Within ωB97M-V/C-PCM//B3LYP-D4, the Si–Si bond-breaking reaction between HF₂⁻ and Si(SiH₃)(SnH₃)(OH)-SiH₃, a cluster model for SiGeSn, in water (explicit solvation by 3 further H2O, 1 mol dm⁻³ etchant, by an associative mechanism) (remark: this method missed its lab check; B3LYP-D4 and ωB97M-V disagree, so the saddle may be misplaced) is found to have a ΔG‡(25 °C, largest rise from reactants or any earlier minimum) of 96.6 kJ mol⁻¹ and a log10 of the per-bond transition state theory rate in s⁻¹ at 25 °C in 1 M etchant of -4.1.
Within HSE06 ΔSCF on r²SCAN+rVV10 geometries, an F atom (bonded to Zr of the surface; one of 2 alike) of reacted NF3 (split into NO (with O from the slab, with no bond to the surface) and 3 × F (on Zr)) on bare monoclinic-phase ZrO₂ (1̄11) substrate (adsorption density 0.75 nm⁻²) (remark: not checked against measurements; other products may be lower) is found to have a F 1s core-level shift (CLS) from the line of F bound to N in gas-phase NF₃ of -5.59 eV.
a shorted capacitor of wurtzite Zn0.67Mg0.33O (0001) between Ta-ended TaN(111) electrodes (8 cation planes thick, ordered alloy with zigzag chains of the rarer cation, rock-salt TaN strained to fit the film, single domain, planes counted from the interface that the polarization points away from) was studied in r²SCAN+rVV10 (remark: not checked against measurements; an interface reacted), where its Bader charge averaged over the cations in cation plane 7 equals 1.01 e and its Bader charge averaged over the cations in cation plane 8 equals 0.73 e.
The etch step (*Ge)2(*GeH)Si(OH) + H2O(g) + H2O(g) → (*Ge)(*GeH)Si(OH)2 + *GeH + H2O(g) (H2O breaking the Si-Ge back bond, with a second H2O as the proton's relay) on (2×1)-reconstructed Si₀.₅Ge₀.₅(100) surface with each dimer atom terminated by one hydrogen atom (site: Si, initial bonds: O 1.66 Å, Ge 2.39 Å, Ge 2.39 Å, Ge 2.46 Å, bond broken: 2.39 Å, cell area: 1.22 nm²) was studied in HSE06-D3(BJ)//r²SCAN+rVV10 (remark: its k-points omit Γ, so the gap may be too wide; one random arrangement of the alloy), where its position of the slab's lowest empty electronic level after the step and loss of any gaseous product (vacuum level set to zero) equals -3.03 eV.
NH3 adsorbed on AlN(10-10), with one NH2 on each top Al and one H on each top N (coverage 1.08 per nm², intact) was studied in ωB97M-V//r²SCAN+rVV10 (remark: not checked against measurements), where its adsorption energy (negative if bound) equals -0.34 eV.
Within r²SCAN+rVV10 on rev-vdW-DF2 geometries, an ordered monolayer of the phosphonic acid C12H27O3P (R-PO(OH)2 → RPO3* + H2, R = dodecyl) on pristine Ta(110) (remark: not checked against measurements; a small difference, which magnifies errors) is found to have a ΔE_rxn per additional molecule for a coverage change from 3.72 to 4.35 nm⁻² (exothermic if negative) of -3.3 eV and a ΔE_rxn per additional molecule for a coverage change from 4.35 to 5.21 nm⁻² (exothermic if negative) of -4.1 eV.
Within r²SCAN on r²SCAN+rVV10 geometries, an isolated slab of 4 cation layers cleaved from bulk rutile TiO₂ (P42/mnm) along the (110) plane (in-plane lattice constants optimized, areas taken before relaxation, unpassivated) (remark: not checked against measurements) is found to have a surface formation energy (mean of both faces) of 0.6 J/m^2 and an absolute vacuum-level difference between the two surfaces of 0.00 eV.
Within RPBE//r²SCAN+rVV10, the reaction Ga(acac)* + 2 F* → Ga vacancy + GaF2(acac)(g) at a top Ga atom (originally bonded to 5 F) on amorphous GaF3 (1.39 nm² cell) (remark: not checked against measurements; one site of one small amorphous model) is found to have an energy cost of releasing the etch product from the surface into the gas phase of 1.25 eV.
Within HSE06 on r²SCAN geometries, an H atom (of a hydroxyl; nearest O at 1.082 and 1.38 Å; its O has Ga at 1.95 Å (which has 4 O), Zn at 1.96 Å (4 O), In at 2.43 Å (5 O)) at interstitial H (charge -1; as a hydroxyl; nearest metals Zn at 2.4 Å, Ga at 2.5 Å, In at 2.6 Å, In at 2.7 Å and In at 2.8 Å) in amorphous mixed oxide of indium, gallium and zinc in the atomic proportions 5:1:3 (remark: such values missed their lab check, which had only other elements; a learned potential made the glass; metals trap two of the electrons, and in HSE06 such forms are almost never as stable as charge +1) is found to have a ²H QCC (C_Q) of 0.064 MHz and a quadrupole asymmetry parameter η of 0.15.
acetylacetone (enol) adsorbed on hydroxylated α-Al2O3(0001), with 15.3 bridging OH per nm² (undissociated, 0.73 molecules/nm²) was studied in r²SCAN+rVV10, where its smallest H-acceptor separation among surface-donated O-H···O hydrogen bonds equals 2.01 angstrom.
Within CCSD(T)//ωB97X-D3(BJ), gaseous PhCHO (name: benzaldehyde) is found to have a VIE of 9.74 eV, an adiabatic IP of 9.50 eV and an AEA of 0.31 eV.
wurtzite ZnO containing 33.3 at.% magnesium relative to total cations ((0001) film, biaxial strain ε = 0%, one quasi-random cation arrangement in a Zn₃₂Mg₁₆O₄₈ cell) was studied in r²SCAN+rVV10, where its theoretical density equals 4.797 g/cm3, its effective frequency of polar phonons polarized perpendicular to c equals 442 cm-1 and its effective polar phonon frequency along c equals 408 cm-1.
Within r²SCAN+rVV10//rev-vdW-DF2, the loss of one H atom from adsorbed CH₃CH₂CHCH₂ to the Ir(111) surface, leaving CH₃CHCHCH₂* and H* (remark: not checked against measurements) is found to have a ΔE_rxn (species adsorbed separately) of -0.65 eV.
The recoil ejection of N from the surface of bare HfN(100) (kick along the outward normal to the N atom, which has 5 N-Hf bonds to the surface and is outermost, 0.82 nm² cell at 0 K) was studied in r²SCAN molecular dynamics (remark: not checked against measurements; from the kinematics of one elastic head-on hit from behind, so not a sputtering threshold), where its He ion energy required to give the threshold recoil in a head-on elastic collision equals 12.9 eV, its Ne ion energy required to give the threshold recoil in a head-on elastic collision equals 9.23 eV, its Ar ion energy required to give the threshold recoil in a head-on elastic collision equals 11.6 eV, its Kr ion energy required to give the threshold recoil in a head-on elastic collision equals 18.2 eV, its Xe ion energy required to give the threshold recoil in a head-on elastic collision equals 25.6 eV and its minimum electron kinetic energy needed to reach the recoil threshold equals 54.2 keV.
indium- and lanthanum-codoped wurtzite AlN, with 8.33% and 8.33% of cation sites occupied, respectively (0 GPa, Al₄₀In₄La₄N₄₈ quasirandom supercell, single configuration, one polar domain) was studied in HSE06 hybrid DFT (remark: not checked against measurements), where its elastic tensor component C11 equals 324 GPa, its elastic tensor component C12 equals 133 GPa, its elastic tensor component C13 equals 107 GPa, its elastic tensor component C33 equals 323 GPa and its elastic tensor component C44 equals 90 GPa.
Within RPBE//r²SCAN+rVV10, the reaction O-H* + Hf(NMe2)4 → O-Hf(NMe2)3* + HNMe2 (first ligand exchange) on hydroxylated β-Ga₂O₃(010) with 5.8 terminal and 5.8 bridging OH/nm² (1.37 nm² surface cell) (remark: not checked against measurements; other bonds change too) is found to have a reaction energy with both reactants and products at infinite separation of -0.03 eV, a reaction energy ΔE, separated reactants → adsorbed products (before desorption) of 0.16 eV and a desorption energy of the gaseous product of -0.19 eV.
Within BEEF-vdW on rev-vdW-DF2 geometries, an ordered monolayer of the thiol C12H10S (R-SH → RS* + H*, R = biphenyl-4-yl, H* on a surface anion) on pristine (001) facet of monoclinic-phase HfO₂ (coverage 3.79 molecules nm⁻², 2 per surface cell) (remark: not checked against measurements) is found to have an energy change per molecule on reaction of the gas with the uncoated surface (negative if energy is released) of -1.24 eV.
Within transition-state theory on rev-vdW-DF2//r²SCAN+rVV10, the etch step (*NH)SiF3 + HF(g) + H2O(g) → *NH2 + H2O(g) + SiF4(g) (HF breaking the last Si-N back bond, with H2O as the proton's relay) on α-cristobalite SiO2(101) with 4.9 single silanols per nm² (1.63 nm² cell) (remark: r2SCAN+rVV10 missed its lab check on barriers; a lower path may exist) is found to have a log10 of the forward rate constant (s⁻¹) at 25 °C, starting from the adsorbed reactant of -1.4, a log10 of the forward rate constant (s⁻¹) at 250 °C, starting from the adsorbed reactant of 3.8 and a log10 of the forward rate constant (s⁻¹) at 600 °C, starting from the adsorbed reactant of 6.5.
Within rev-vdW-DF2, Zr(cyclo[CCHCHCHCH])(CH3)2Cp adsorbed on Si-terminated ZrSi2(021) (axes c < a < b) is found to have a Bader charge on the adsorbate (net) of -1.05 e, a ΔWF on adsorption, 1.53 nm² per adsorbate of -1.12 eV and a highest harmonic wavenumber of the adsorbate of 3156 cm-1.
the gas-phase dissociation Bi(SH)2 → Bi(SH) + SH was studied in ωB97M-V//ωB97X-D3(BJ) (remark: not checked against measurements), where its energy required to break the bond at T = 0 K equals 1.99 eV.
the gas-phase dissociation BCl2(OSiMe3) → BCl2 + OSiMe3 was studied in PBE0-D3(BJ)//ωB97X-D3(BJ) (remark: not checked against measurements), where its energy required to break the bond at T = 0 K equals 6.30 eV.
Within rev-vdW-DF2 on r²SCAN+rVV10 geometries, the reaction Si-N + H2S → Si-SH + H-N of one molecule with one Si-N bond in a-SiCN:H with 39 at.% H (modeled as Si₃₆N₂₂C₂₈H₅₄) (at one 1.79 Å bond selected for low product energy, attacked Si coordinated by 4 N, leaving N by 3 Si, Si–N–Si angles of 112° and 127° to the breaking bond) (remark: not checked against measurements; the glass is a bond-switching model) is found to have a pre-reactive complex energy relative to the separated reactants (free molecule and empty glass) of -0.39 eV.
The reaction Zn* + 2 F* + 2 CF3COOH(g) → Zn vacancy + Zn(CF3COO)2(g) + 2 HF(g) at a top Zn atom (originally bonded to 4 F and 1 O) on fluorinated (101̄0)-oriented wurtzite ZnO, fluorine areal density 11.9×10¹⁴ cm⁻² (1.34 nm² surface cell) was studied in rev-vdW-DF2//r²SCAN+rVV10 (remark: r2SCAN+rVV10 missed its lab check on which materials etch; the surface is metastable, as it has a lower form), where its overall reaction energy per atom removed equals 1.91 eV.
the gas-phase dissociation Zr(NMe2)2(OH)2⁺ → Zr(NMe2)2(OH)⁺ + OH was studied in ωB97M-V//ωB97X-D3(BJ) (remark: not checked against measurements), where its 0 K dissociation energy equals 3.88 eV.